Task: estimate the PBEsol result for MnPd2Li (Fm-3m).
Answer: unit-cell parameter a 6.012 angstrom, density ρ 8.399 g/cm^3, nearest-neighbor distance averaged over all atoms 2.603 angstrom and minimum interatomic distance 2.603 angstrom

Q: What does PBE give for a (11-20)-oriented SnCdCu2 surface (P-6m2, no. 187) (4.2 Å thin film)?
A: The nearest-neighbor distance averaged over all atoms is 2.594 angstrom, the film thickness t from the outermost nuclear positions is 2.061 angstrom and the minimum interatomic distance is 2.501 angstrom.